the reaction N<sub>2</sub>H<sub>4</sub>* + O* → NH<sub>2</sub>NH* + OH* on the Mo(111) surface was studied in r2SCAN+rVV10//rev-vdW-DF2 (remark: the same calculation in rev-vdW-DF2 missed its lab check), where its reaction barrier referenced to the separately adsorbed reactants equals 0.08 eV.

Within r2SCAN+rVV10//rev-vdW-DF2, the reaction Ru(tmm)(CO)3* + O* → Ru(CH2C(CH)CH2)(CO)3* + OH* on Ru(0001) (tmm: trimethylenemethane) (remark: the same calculation in rev-vdW-DF2 missed its lab check) is found to have a reaction barrier referenced to the separately adsorbed reactants of 1.60 eV.